DFT results

amorphous phase of In-Ga-Zn-O with 3:1:1 cation stoichiometry, O atom (bonded to 3 In; 3.14 Å from the defect) at interstitial H (charge -1; as a hydroxyl; nearest metals Zn at 2.6 Å, In at 2.9 Å, In at 2.9 Å, Ga at 3.0 Å and In at 3.1 Å) by LAK on r2SCAN geometries (remark: such values missed their lab check; a learned potential made the glass; it may ionize in a larger cell; metals trap two of the electrons, and in HSE06 such forms are almost never as stable as charge +1) -> ¹⁷O quadrupolar coupling constant C_Q 4.72 MHz
amorphous In-Ga oxide (In:Ga = 1:2), O atom (bonded to 1 In and 2 Ga; 3.17 Å from the defect) at interstitial H (charge -1; as a hydroxyl; nearest metals Ga at 2.5 Å, Ga at 2.6 Å, In at 2.9 Å, In at 3.1 Å and Ga at 3.3 Å) by r²SCAN (remark: such values missed their lab check; a learned potential made the glass; it may ionize in a larger cell; metals trap two of the electrons, and in HSE06 such forms are almost never as stable as charge +1) -> ¹⁷O quadrupolar coupling constant C_Q 5.70 MHz, asymmetry parameter of the nuclear quadrupole interaction 0.30
a-In-Ga-O (cation ratio In:Ga = 2:1), O atom (bonded to 4 In; 3.56 Å from the defect) at an O vacancy (charge +2; the missing O was bonded to 2 In and 1 Ga; nearest metals Ga at 2.0 Å, In at 2.0 Å, In at 2.5 Å, In at 3.4 Å and In at 3.4 Å) by HSE06 on r2SCAN geometries (remark: such values missed their lab check; a learned potential made the glass) -> ¹⁷O quadrupolar coupling constant C_Q -2.92 MHz
amorphous phase of In-Ga-Zn-O with 1:1:2 cation stoichiometry, O atom (bonded to 1 Ga and 3 Zn; 3.14 Å from the defect) at interstitial H (charge -1; as a hydroxyl; nearest metals Zn at 2.4 Å, Zn at 2.5 Å, Zn at 2.5 Å, Ga at 2.5 Å and Zn at 2.9 Å) by HSE06 on r2SCAN geometries (remark: such values missed their lab check; a learned potential made the glass; it may ionize in a larger cell; metals trap two of the electrons, and in HSE06 such forms are almost never as stable as charge +1) -> ¹⁷O quadrupolar coupling constant C_Q 2.04 MHz
amorphous In-Zn oxide (In:Zn = 5:1), O atom (bonded to 4 In; 3.11 Å from the defect) at interstitial H (charge +1; as a hydroxyl; nearest metals In at 2.6 Å, In at 2.7 Å, In at 2.8 Å, In at 2.9 Å and In at 3.1 Å) by r²SCAN (remark: such values missed their lab check; a learned potential made the glass) -> ¹⁷O quadrupolar coupling constant C_Q -1.15 MHz, asymmetry parameter of the nuclear quadrupole interaction 0.81
a-In-Zn-O (cation ratio In:Zn = 2:1), O atom (bonded to 1 In and 3 Zn at 1.95 to 2.18 Å), pristine structure from quench run 4 by r2SCAN with semicore states (remark: such values missed their lab check; a learned potential made the glass) -> ¹⁷O quadrupolar coupling constant C_Q 2.95 MHz
amorphous In-Zn oxide (In:Zn = 1:5), O atom (bonded to 1 In and 3 Zn; 3.10 Å from the defect) at interstitial H (charge -1; as H on metal; nearest metals In at 1.8 Å, Zn at 1.8 Å, Zn at 2.8 Å, Zn at 2.9 Å and Zn at 3.0 Å) by HSE06 on r2SCAN geometries (remark: such values missed their lab check; a learned potential made the glass; usually not the lowest form at this charge) -> ¹⁷O quadrupolar coupling constant C_Q -2.25 MHz
amorphous phase of In-Ga-Zn-O with 3:2:1 cation stoichiometry, O atom (bonded to 3 In and 1 Zn; 3.65 Å from the defect) at interstitial H (charge +1; as a hydroxyl; nearest metals In at 2.6 Å, In at 2.6 Å, Ga at 2.6 Å, Ga at 2.7 Å and In at 3.0 Å) by HSE06 on r2SCAN geometries (remark: such values missed their lab check; a learned potential made the glass) -> ¹⁷O quadrupolar coupling constant C_Q -1.60 MHz
a-In-Zn-O (cation ratio In:Zn = 1:1), O atom (bonded to 3 In and 1 Zn; 2.47 Å from the defect) at an O vacancy (charge +2; the missing O was bonded to 4 In; nearest metals In at 2.3 Å, In at 2.5 Å, In at 2.7 Å, In at 2.8 Å and Zn at 3.1 Å) by r²SCAN (remark: such values missed their lab check; a learned potential made the glass; includes a lasting rearrangement of the glass) -> ¹⁷O quadrupolar coupling constant C_Q 2.65 MHz, asymmetry parameter of the nuclear quadrupole interaction 0.29
amorphous InGaZnO4 (cooled at 3 K/ps), O atom (neighbours Ga at 1.87 Å (which has 4 O), In at 2.15 Å (6 O), In at 2.16 Å (4 O); 2.44 Å from the defect) at interstitial H (charge -1; as H on metal; nearest metals Ga at 1.8 Å, In at 1.9 Å, Ga at 2.6 Å, In at 2.8 Å and Zn at 3.5 Å) by HSE06 on r2SCAN geometries (remark: such values missed their lab check; a learned potential made the glass; usually not the lowest form at this charge; includes a lasting rearrangement of the glass) -> ¹⁷O quadrupolar coupling constant C_Q 3.95 MHz, asymmetry parameter of the nuclear quadrupole interaction 0.68
a-Ga-Zn-O (cation ratio Ga:Zn = 2:1), O atom (bonded to 2 Ga and 1 Zn; 3.28 Å from the defect) at interstitial H (charge -1; as a hydroxyl; nearest metals Ga at 2.4 Å, Ga at 2.6 Å, Ga at 2.9 Å, Zn at 3.0 Å and Ga at 3.1 Å) by r²SCAN (remark: such values missed their lab check; a learned potential made the glass; metals trap two of the electrons) -> ¹⁷O quadrupolar coupling constant C_Q 5.81 MHz, asymmetry parameter of the nuclear quadrupole interaction 0.41
a-Ga-Zn-O (cation ratio Ga:Zn = 1:1), O atom (bonded to 1 Ga and 2 Zn; 2.98 Å from the defect) at interstitial H (charge -1; as H on metal; nearest metals Zn at 1.7 Å, Zn at 1.7 Å, Zn at 2.8 Å, Zn at 3.1 Å and Ga at 3.2 Å) by HSE06 on r2SCAN geometries (remark: such values missed their lab check; a learned potential made the glass; usually not the lowest form at this charge; the sign means little, as η is near 1) -> ¹⁷O quadrupolar coupling constant C_Q 4.61 MHz
amorphous phase of In-Ga-Zn-O with 2:1:1 cation stoichiometry, O atom (bonded to 4 In; 2.69 Å from the defect) at interstitial H (charge -1; as a hydroxyl; nearest metals Zn at 2.6 Å, In at 2.7 Å, In at 3.0 Å, In at 3.1 Å and In at 3.1 Å) by r²SCAN (remark: such values missed their lab check; a learned potential made the glass; metals trap two of the electrons, and in HSE06 such forms are almost never as stable as charge +1; includes a lasting rearrangement of the glass) -> ¹⁷O quadrupolar coupling constant C_Q 3.25 MHz, asymmetry parameter of the nuclear quadrupole interaction 0.39
amorphous phase of In-Ga-Zn-O with 1:3:6 cation stoichiometry, O atom (bonded to 2 Ga and 1 Zn at 1.84 to 1.96 Å), pristine structure from quench run 6 by LAK on r2SCAN geometries (remark: such values missed their lab check; a learned potential made the glass) -> ¹⁷O quadrupolar coupling constant C_Q 4.98 MHz
a-In-Ga-O (cation ratio In:Ga = 1:5), O atom (bonded to 1 In and 2 Ga; 3.27 Å from the defect) at an O vacancy with one H 3.2 Å away (charge -1; as H on metal; the missing O was bonded to 3 Ga; the metals nearest to the vacant site are Ga at 1.6 Å, In at 1.8 Å, Ga at 2.1 Å, Ga at 3.1 Å and Ga at 3.4 Å) by LAK on r2SCAN geometries (remark: such values missed their lab check; a learned potential made the glass; metals trap two of the electrons, and in HSE06 such forms are almost never as stable as charge +1) -> ¹⁷O quadrupolar coupling constant C_Q 4.49 MHz
amorphous phase of In-Ga-Zn-O with 1:4:1 cation stoichiometry, O atom (bonded to 3 Ga at 1.84 to 1.88 Å), pristine structure from quench run 5 by LAK on r2SCAN geometries (remark: such values missed their lab check; a learned potential made the glass) -> ¹⁷O quadrupolar coupling constant C_Q 5.04 MHz
amorphous phase of In-Ga-Zn-O with 2:3:1 cation stoichiometry, O atom (bonded to 3 Ga; 2.92 Å from the defect) at an O vacancy (charge 0; the missing O was bonded to 2 In and 1 Ga; nearest metals Ga at 1.5 Å, In at 2.4 Å, In at 2.5 Å, Zn at 2.9 Å and Ga at 2.9 Å) by r²SCAN (remark: such values missed their lab check; a learned potential made the glass) -> ¹⁷O quadrupolar coupling constant C_Q 5.21 MHz, asymmetry parameter of the nuclear quadrupole interaction 0.20
amorphous In-Ga-Zn oxide (In:Ga:Zn = 1:1:4), O atom (bonded to 1 In and 3 Zn at 1.89 to 2.23 Å), defect-free, quenched sample 6 by r2SCAN with semicore states (remark: such values missed their lab check; a learned potential made the glass) -> ¹⁷O quadrupolar coupling constant C_Q -2.21 MHz
amorphous Ga-Zn oxide (Ga:Zn = 1:5), O atom (bonded to 1 Ga and 3 Zn; 3.30 Å from the defect) at interstitial H (charge -1; as H on metal; nearest metals Zn at 1.6 Å, Ga at 2.6 Å, Zn at 2.7 Å, Zn at 3.0 Å and Ga at 3.0 Å) by HSE06 on r2SCAN geometries (remark: such values missed their lab check; a learned potential made the glass; usually not the lowest form at this charge; includes a lasting rearrangement of the glass) -> ¹⁷O quadrupolar coupling constant C_Q 5.57 MHz
amorphous In-Ga oxide (In:Ga = 1:1), O atom (bonded to 1 In and 2 Ga at 1.86 to 2.19 Å), defect-free, quenched sample 7 by LAK on r2SCAN geometries (remark: such values missed their lab check; a learned potential made the glass) -> ¹⁷O quadrupolar coupling constant C_Q 5.94 MHz
amorphous In-Ga-Zn oxide (In:Ga:Zn = 2:1:2), O atom (bonded to 3 In and 1 Ga at 1.85 to 2.44 Å), defect-free, quenched sample 7 by r2SCAN with semicore states (remark: such values missed their lab check; a learned potential made the glass) -> ¹⁷O quadrupolar coupling constant C_Q 3.74 MHz
amorphous In2O3, O atom (bonded to 4 In at 2.12 to 2.38 Å), pristine structure from quench run 5 by LAK on r2SCAN geometries (remark: such values missed their lab check; a learned potential made the glass) -> ¹⁷O quadrupolar coupling constant C_Q -1.88 MHz
a-Ga-Zn-O (cation ratio Ga:Zn = 5:1), O atom (bonded to 3 Ga; 3.23 Å from the defect) at interstitial H (charge +1; as a hydroxyl; nearest metals Ga at 2.4 Å, Ga at 2.4 Å, Ga at 2.4 Å, Ga at 2.5 Å and Ga at 2.9 Å) by HSE06 on r2SCAN geometries (remark: such values missed their lab check; a learned potential made the glass) -> ¹⁷O quadrupolar coupling constant C_Q 5.93 MHz
a-In-Ga-O (cation ratio In:Ga = 3:1), O atom (bonded to 2 In and 1 Ga; 3.72 Å from the defect) at interstitial H (charge +1; as a hydroxyl; nearest metals Ga at 2.5 Å, In at 2.5 Å, In at 2.6 Å, In at 2.6 Å and In at 3.1 Å) by r²SCAN (remark: such values missed their lab check; a learned potential made the glass) -> ¹⁷O quadrupolar coupling constant C_Q 4.29 MHz, asymmetry parameter of the nuclear quadrupole interaction 0.18
a-In-Zn-O (cation ratio In:Zn = 1:3), O atom (bonded to 1 In and 3 Zn; 3.00 Å from the defect) at an O vacancy holding one H (charge -1; as H on metal; the missing O was bonded to 2 In and 2 Zn; nearest metals Zn at 1.9 Å, In at 1.9 Å, Zn at 2.1 Å, In at 2.4 Å and Zn at 2.7 Å) by r²SCAN (remark: such values missed their lab check; a learned potential made the glass; it may ionize in a larger cell; metals trap two of the electrons, and in HSE06 such forms are almost never as stable as charge +1) -> ¹⁷O quadrupolar coupling constant C_Q 2.56 MHz, asymmetry parameter of the nuclear quadrupole interaction 0.29
amorphous phase of In-Ga-Zn-O with 1:2:1 cation stoichiometry, O atom (bonded to 1 In and 2 Ga at 1.83 to 2.17 Å) (the lower in coupling of 2 such), pristine structure from quench run 5 by r2SCAN with semicore states (remark: such values missed their lab check; a learned potential made the glass) -> ¹⁷O quadrupolar coupling constant C_Q 5.35 MHz
amorphous phase of In-Ga-Zn-O with 4:1:1 cation stoichiometry, O atom (bonded to 1 In and 2 Zn at 1.90 to 2.07 Å), pristine structure from quench run 6 by LAK on r2SCAN geometries (remark: such values missed their lab check; a learned potential made the glass) -> ¹⁷O quadrupolar coupling constant C_Q 4.70 MHz
amorphous phase of In-Ga-Zn-O with 5:1:3 cation stoichiometry, O atom (bonded to 4 In; 3.88 Å from the defect) at interstitial H (charge +1; as a hydroxyl; nearest metals In at 2.6 Å, In at 2.6 Å, In at 2.7 Å, In at 2.7 Å and In at 2.8 Å) by HSE06 on r2SCAN geometries (remark: such values missed their lab check; a learned potential made the glass; the sign means little, as η is near 1) -> ¹⁷O quadrupolar coupling constant C_Q -1.06 MHz
a-In-Zn-O (cation ratio In:Zn = 1:2), O atom (bonded to 1 In and 3 Zn; 3.17 Å from the defect) at an O vacancy holding one H (charge +1; as H on metal; the missing O was bonded to 2 In and 1 Zn; nearest metals Zn at 1.8 Å, In at 2.0 Å, In at 2.3 Å, In at 3.2 Å and Zn at 3.5 Å) by r²SCAN (remark: such values missed their lab check; a learned potential made the glass) -> ¹⁷O quadrupolar coupling constant C_Q 2.87 MHz, asymmetry parameter of the nuclear quadrupole interaction 0.85
amorphous In-Ga-Zn oxide (In:Ga:Zn = 2:1:3), O atom (bonded to 3 In and 1 Zn; 3.15 Å from the defect) at an O vacancy holding two H (charge +2; as one H on metal and a hydroxyl; the missing O was bonded to 3 In and 1 Zn; nearest metals In at 2.0 Å, Zn at 2.3 Å, In at 2.4 Å, In at 2.8 Å and Zn at 2.8 Å) by r²SCAN (remark: such values missed their lab check; a learned potential made the glass) -> ¹⁷O quadrupolar coupling constant C_Q 2.46 MHz, asymmetry parameter of the nuclear quadrupole interaction 0.48